Computed values

GGA-PBEsol gives Ag3Au3In2 in No. 5 (under biaxial strain of +2% in the (001) plane) an average in-plane stress (tensile positive) of 1.649 GPa. r²SCAN gives Zr4In2AlGa in Cmmm (-2% biaxial strain in the (001) plane) an average in-plane stress (tensile positive) of -4.263 GPa. GGA-PBEsol gives LiAs3O8 in C2/m (-3% biaxial strain in the (001) plane) an average in-plane stress (tensile positive) of -6.981 GPa. r²SCAN predicts that BaGe4O9 in No. 150 ((11-20)-plane biaxial strain: +1.6%, cell clamped out of plane) has an average in-plane stress (tensile positive) of 3.539 GPa. DFT-LDA predicts that CrFeIr2 in Pmmm (+2% biaxial strain in the (001) plane) has an average in-plane stress (tensile positive) of 13.30 GPa. GGA-PBEsol predicts that Al2TiO5 in No. 58 (under biaxial strain of +3% in the (010) plane) has an average in-plane stress (tensile positive) of 7.501 GPa. r²SCAN gives IrN2 in No. 14 (under biaxial strain of -1.5% in the (100) plane) an average in-plane stress (tensile positive) of -14.99 GPa. r²SCAN predicts that Sc6WO12 in No. 148 (under biaxial strain of +2.4% in the (0001) plane) has an average in-plane stress (tensile positive) of 7.025 GPa. GGA-PBEsol gives SrCu2O2 in I41/amd (+1.5% biaxial strain in the (110) plane) (remark: doubtful: two programs disagree under PBEsol) an average in-plane stress (tensile positive) of 1.816 GPa. GGA-PBEsol gives YbPt5 in Cm (+1% biaxial strain in the (001) plane) an average in-plane stress (tensile positive) of 3.183 GPa. rev-vdW-DF2 predicts that COS in R3m (+2% biaxial strain in the (10-10) plane) has an average in-plane stress (tensile positive) of 0.366 GPa. r²SCAN predicts that HfSiSe in No. 129 (under biaxial strain of +2% in the (100) plane) has an average in-plane stress (tensile positive) of 3.308 GPa. r²SCAN predicts that KYbBr3 in No. 221 (under biaxial strain of +1.5% in the (111) plane) (remark: 4f levels left out) has an average in-plane stress (tensile positive) of 0.497 GPa. TM gives SrMg6Al2 in P4/mmm (+1.5% biaxial strain in the (001) plane) an average in-plane stress (tensile positive) of 0.588 GPa. GGA-PBEsol gives Lu4CuIn3 in No. 123 (under biaxial strain of +0.8% in the (001) plane) an average in-plane stress (tensile positive) of 0.672 GPa. GGA-PBEsol gives In2Al4PSb5 in No. 8 ((001)-plane biaxial strain: -3.6%, cell clamped out of plane) an average in-plane stress (tensile positive) of -5.441 GPa. r²SCAN gives NbVRu3Si2 in No. 160 (under biaxial strain of +2% in the (0001) plane) an average in-plane stress (tensile positive) of 8.151 GPa. GGA-PBEsol predicts that ordered Si0.5Ge1.5N2O in No. 1 (under biaxial strain of +3% in the (001) plane) has an average in-plane stress (tensile positive) of 6.601 GPa. r²SCAN gives In8As7Sb in P-4m2 (+3.6% biaxial strain in the (001) plane) an average in-plane stress (tensile positive) of 2.357 GPa. r²SCAN gives ordered Sn0.25Si0.75O2 in No. 5 (under biaxial strain of +3% in the (001) plane) an average in-plane stress (tensile positive) of 0.942 GPa. r2SCAN+D3(BJ) gives BrI in Cmcm (-3% biaxial strain in the (001) plane, other dimensions held) an average in-plane stress (tensile positive) of -0.720 GPa. r²SCAN predicts that ordered Sr0.5Ca0.5Pt2Sb2 in No. 99 (under biaxial strain of +3% in the (001) plane) has an average in-plane stress (tensile positive) of 2.357 GPa. GGA-PBEsol predicts that InWN3 in No. 26 (under biaxial strain of +3% in the (001) plane) (remark: doubtful) has an average in-plane stress (tensile positive) of 4.539 GPa. r²SCAN gives CdSe in P42/mnm (+3% biaxial strain in the (100) plane) an average in-plane stress (tensile positive) of 1.576 GPa.